[PET-OMAD-S (machine-learned potential)] ZrS2 (Pa-3): E_form = -1.35 eV per atom [measured: ZrS2 (P-3m1): formation enthalpy = -138 kcal/mol, or -1.99 eV/atom (298 K)]